Computed values

[r2SCAN] tetragonal La₂FeReN₅ [P4/mmm]: largest atomic moment = 2.10 μB, magnetisation = 0.22 T, size of the spin polarisation at Fermi level = 54 %, lead of parallel spins over the best other order = 118 meV per magnetic atom
[r2SCAN+rVV10] hexagonal KAs₄O₆Br [P6/mmm]: magnetic moment = 0.00 μB per atom
[r2SCAN] monoclinic BaSr₂UO₆ [Pc]: magnetic moment = 0.00 μB per atom
[PBE] Li5SeBr3 [P3m1]: volume = 23.4 Å³ per atom
[r2SCAN] CsCl-type LaIn [Pm3̄m], element: H: mean binding energy of H in the voids = 0.40 eV per atom, swelling on filling with H = 17.0 %, energy above rivals once filled with H = 134 meV per atom
[PBEsol] cubic AuCdSn [F4̄3m]: density = 10.32 g/cm³, states at Fermi level = 0.30 per eV per atom
[PBE] alpha-quartz SiO2 [P3221]: density = 2.49 g/cm³, energy above competing phases = 10 meV/atom, cohesive energy = 6.38 eV/atom; vs expt.: density 2.65 g/cm³ (β-quartz (low-temperature, trigonal), 298 K), cohesive energy 1857 kJ/mol (α-quartz, 298 K, atomisation enthalpy at 25 °C)
[r2SCAN+rVV10] trigonal LuGaI [P3̄m1]: volume = 27.2 Å³ per atom
[r2SCAN+rVV10] cubic IrTeI [F4̄3m]: density = 8.42 g/cm³, cohesive energy = 4.07 eV/atom
[r2SCAN] tetragonal KCo₂Te₂ [I4/mmm]: density = 5.43 g/cm³, cohesive energy = 3.32 eV/atom, states at Fermi level = 0.315 per eV per atom
[r2SCAN+rVV10] monoclinic Ra₅SnSbI₃ [Cm]: formation energy = -1.42 eV per atom
[r2SCAN] Ni2FeSe2 [Ibam]: density = 7.27 g/cm³, cohesive energy = 3.94 eV/atom, states at Fermi level = 0.426 per eV per atom
[PBEsol] Tl2HgF8 [Cm]: magnetic moment = 0.00 μB per atom
[DD-RSH-CAM] BeCl2 [I-43m]: theoretical excess of the least direct gap over the band gap by DD-RSH-CAM = 0.00 eV
[HSE06] tetragonal LiLuGeO₄ [I4̄]: theoretical band gap = 5.76 eV
[PBE] delafossite copper gallium oxide [R3̄m]: formation energy = -1.30 eV per atom
[r2SCAN+U] monoclinic Na₃Fe₂CrO₆ [C2/m]: density = 4.35 g/cm³, energy above competing phases = -1 meV/atom
[r2SCAN] Li4BaI5 [P4/nmm]: volume = 31.9 Å³ per atom
[r2SCAN] tetragonal CeRuTl [P4/nmm]: formation energy = -0.41 eV per atom
[HSE06] ScInTe3 [Fddd]: theoretical least direct gap = 0.74 eV
[r2SCAN] orthorhombic CuCr₂Se₃Br [Ima2]: largest atomic moment = 2.98 μB, magnetisation = 0.48 T, lead of parallel spins over the best other order = 12 meV per magnetic atom; vs expt.: CuCr2Se3Br (spinel, Fd-3m): saturation moment per atom 0.75 μB
[r2SCAN] tetragonal Rb₂BiCl₄ [I4/mcm]: magnetic moment = 0.00 μB per atom
[r2SCAN] LiCa2P [P63/mmc]: formation energy = -0.81 eV per atom
[r2SCAN+rVV10] tetragonal CsMn₄As₃ [P4/mmm]: formation energy = -0.58 eV per atom
[r2SCAN] monoclinic RbLiWO₄ [Cc]: magnetic moment = 0.00 μB per atom
[r2SCAN+rVV10] orthorhombic Li₂CoI₂Cl₂ [Cmmm]: formation energy = -1.23 eV per atom
[r2SCAN+U+rVV10] monoclinic CuTiCl₆ [P2]: volume = 26.0 Å³ per atom
[r2SCAN] ScNi4Pb [F-43m]: formation energy = -0.24 eV per atom
[r2SCAN] orthorhombic PdZn₂ [Pnma]: formation energy = -0.43 eV per atom
[r2SCAN+U] NiTeO4 [I41md]: energy above competing phases = 35 meV/atom
[r2SCAN+U] orthorhombic Ag₃Ni₂F₇ [Immm]: density = 6.22 g/cm³, energy above competing phases = 38 meV/atom
[r2SCAN] cubic PaRu₂Ga [Fm3̄m]: magnetic moment = 0.00 μB per atom